Computed values

When NaRbSiO3 [No. 9] is calculated with r²SCAN, the magnetic moment is 0.00 μB per atom.
We ran r²SCAN on HgPdMg8 [No. 123] and found that its solar absorption efficiency of a flat surface is 15 %, its −Re(ε)/Im(ε) at a wavelength of 800 nm is 1.56, its optical reflectance for 800 nm light is 85 % and its visible light transmittance of a film 10 nm thick is 22 %.
We ran G₀W₀@r2SCAN (with r2SCAN's spin-orbit coupling added) on chalcopyrite cadmium tin diphosphide [No. 122] and found that its minimum vertical band gap from one-shot GW with spin-orbit coupling is 1.11 eV and its theoretical Eg,dir − Eg (G0W0+SOC) is 0.00 eV.
When CuPt2Li [No. 166] is calculated with r²SCAN, the ρ(300 K) is 4.7 micro-ohm cm.
When NaCaTi2SiO6(PO4) [C2] is calculated with G₀W₀@r2SCAN, the minimum direct G0W0 band gap (r2SCAN starting point) is 5.43 eV and the ΔEg (direct minus fundamental, G0W0 from r²SCAN) is 0.06 eV.
When ZrGeTe3Se [No. 62] is calculated with r2SCAN+rVV10, the average volume per atom is 28.9 A^3/atom.
We ran r2SCAN+U on FeCuLi2F6 [No. 1] and found that its average volume per atom is 10.6 A^3/atom.
When KAuS [Pmma] is calculated with r²SCAN, the magnetic moment is 0.00 μB per atom.